Computed values

monoclinic Ga4TeSeS2 (space group #6) by r2SCAN+D3(BJ)-ATM => mean atomic volume 25.0 Å³ per atom